DFT results

BaCaTi2O6 (P4/mmm), +1.5% biaxial strain in the (001) plane, other dimensions held; HSE06+D3(BJ); calculated E$_{gap}$ 3.24 eV
Al1 La2 O6 Sc1 (P$\bar{6}$m2, #187); PBE; average electron effective mass 1.04 m_e